Computed values

crystal; space group; functional; remark; result
orthorhombic Ca6Ag2Zn; Fmmm; DFT-r2SCAN; -; "L* 89; CIELAB a* -2; colour coordinate b* 20; C*_ab 21"
rhombohedral Ag3Bi3AlS8; R-3m; DFT-r2SCAN; -; "Ag 4d projected DOS at the Fermi level (states/eV per Ag atom) 0.23; Bi 6s projected DOS at the Fermi level (states/eV per Bi atom) 0.14; Bi 6p projected DOS at the Fermi level (states/eV per Bi atom) 0.044; Al 3p projected DOS at the Fermi level (states/eV per Al atom) 0.006; S 3p projected DOS at the Fermi level (states/eV per S atom) 0.38"
Sc3Cu4Ga7; C2/m; DFT-r2SCAN; -; "number of 3d electrons per scandium atom in filled states 1.9; Sc 3d-band center vs. E_F (occupied states) -2.07 eV; number of 3d electrons per copper atom in filled states 9.7; Cu 3d-band center vs. E_F (occupied states) -3.58 eV; number of 4s electrons per gallium atom in filled states 1.1; Ga 4s-band center vs. E_F (occupied states) -6.98 eV"
tetragonal LiTlCoF6; P4_2nm; r2SCAN+U; -; "hull distance 25 meV atom⁻¹; density 5.65 g cm⁻³; spin-orbit-corrected formation energy per atom -2.376 eV atom⁻¹"
Ca2Cu7Zn3; P2/m; DFT-r2SCAN; -; "closest Cu–Cu contact distance 2.49 Å; Cu–Zn nearest-neighbor distance 2.51 Å; Ca–Cu nearest-neighbor distance 2.92 Å"
cubic Cu6TiGeS8; F-43m; DFT-r2SCAN; -; "average Bader volume of Cu 13.2 Å³; average Bader volume of Ti 10.4 Å³; average Bader volume of Ge 13.6 Å³; average Bader volume of S 23.4 Å³"
AgHf(BO3)2; C2/c; DFT-r2SCAN; -; "m_e* (3° from [101]) 2.9 mₑ; m_e* (10° from [10−1]) 6.3 mₑ"
rhombohedral Pr2ZnGeO6; R-3; r2SCAN shifted to the HSE06 gap; 4f levels left out; "lowest photon energy with direct absorption coefficient α_dir ≥ 1 μm⁻¹ 5.78 eV; calculated absorption onset relative to the band gap 0.46 eV; lowest photon energy with direct absorption coefficient α_dir ≥ 10 μm⁻¹ 6.24 eV; direct-transition absorption coefficient α(589 nm) 0.00 per μm; ideal solar cell efficiency for a 0.5 μm thick absorber with direct absorption only 0.0 %"
monoclinic NbSbO4; Cm; DFT-r2SCAN; -; "number of 2p electrons per oxygen atom in filled states 4.9; centre of gravity of the occupied O 2p states with respect to the top of the valence band -3.12 eV"
rhombohedral TlBe2WF8; R-3; r2SCAN+U; -; "electron mass m* in the basal (ab) plane 0.78 mₑ; electron mass parallel to the c-axis 0.51 mₑ"
orthorhombic La3PdPt3; Imm2; DFT-r2SCAN; -; interband ε_2 averaged over 800–2500 nm 23
orthorhombic HfVW; Imma; DFT-r2SCAN; -; interband ε_2 averaged over 800–2500 nm 43